At the r²SCAN level, intermetallic PtAg2Au (R-3m) shows a states at Fermi level with spin-orbit coupling of 0.34 per eV per atom.
At the r2SCAN+U level, La2ZnMnO6 (lanthanum zinc manganese oxide) (R-3) shows a quadrupole coupling size (Zn) of 2.61 MHz, a highest NQR line (Zn) of 0.784 MHz, a field gradient Vzz (Mn) of 0.39 ×10²¹ V/m², a field gradient's asymmetry (Mn) of 0.00, a quadrupole coupling size (Mn) of 3.08 MHz and a highest NQR line (Mn) of 0.924 MHz.
According to r²SCAN, ordered CuSe0.5S0.5 (P-4m2) has a bulk modulus of 85 GPa.
According to r²SCAN, SrNiRhGe2 (P4/nmm) has an interband ε2 (3 eV) of 9.3 and an interband ε2 (5 eV) of 7.3.
According to r²SCAN, intermetallic Tl3Pb4 (I4/mmm) has an electrons per atom (filled shells, Tl 6s) of 1.7, a band centre from the Fermi level (filled shells, Tl 6s) of -5.76 eV, an electrons per atom (filled shells, Tl 6p) of 1.4, a band centre from the Fermi level (filled shells, Tl 6p) of -3.42 eV, an electrons per atom (filled shells, Pb 6s) of 1.8 and a band centre from the Fermi level (filled shells, Pb 6s) of -8.19 eV.
At the r²SCAN level, intermetallic Pd8PtCu2 (C2/m) shows a mean Bader basin volume (Pd) of 14.9 Å³, a mean Bader basin volume (Pt) of 16.9 Å³ and a mean Bader basin volume (Cu) of 10.9 Å³.
At the r²SCAN level, Ba2YbAg5S6 (barium ytterbium silver sulfide) (C2/m) shows a mean Bader charge (Ag) of 0.35 e, a mean Bader charge (Ba) of 1.49 e, a mean Bader charge (Yb) of 1.82 e and a mean Bader charge (S) of -1.09 e.
At the HSE level, La2TeO5 (P2_1/c) shows a computed least direct gap of 4.09 eV, a computed band gap with spin-orbit coupling of 3.98 eV and a computed least direct gap with spin-orbit coupling of 4.06 eV.